{"formula": "ZnEt2 adsorbed on TiN(111), with a full layer of O in the places of the next N, and H on one O in three", "case": "molecular adsorption, coverage 0.62 nm⁻²", "xc": "r2SCAN+rVV10", "remark": "not checked against measurements; an idealized termination", "adsorption energy (negative if bound) [eV]": -0.78}
{"formula": "Ti(OiPr)4 adsorbed on bare Ru(0001)", "case": "coverage 0.63 per nm², intact", "xc": "r2SCAN+rVV10", "remark": "this method missed its lab check", "adsorption energy (negative if bound) [eV]": -3.31}
{"formula": "BCl3 adsorbed on Si(100)-(2×1), with one H on each dimer atom", "case": "coverage 0.85 per nm², intact", "xc": "CCSD(T)-corrected RPA+rSE//r2SCAN+rVV10", "remark": "not checked against measurements", "adsorption energy (negative if bound) [eV]": -0.28}
{"formula": "C2H6 on the Al-terminated (100) surface of RuAl", "xc": "rev-vdW-DF2", "remark": "this method missed its lab check", "adsorption energy (negative if bound) [eV]": -0.20, "formation energy (against CH4(g) and H2(g)) [eV]": 0.51}